{"formula": "Zr11P4S24", "sg": "C2/m", "xc": "DFT-HSE06", "theoretical band gap [eV]": 0.2}